First-principles data

## low-density a-InGaZnO₄ (ρ = 5.24 g/cm³), O atom (bonded to 2 In and 1 Ga at 1.83 to 2.13 Å) (the higher in coupling of 2 such), defect-free, melt-quenched sample 1
HSE06 on r2SCAN geometries results
remark: such values missed their lab check; a learned potential made the glass
¹⁷O quadrupolar coupling constant C_Q: 5.02 MHz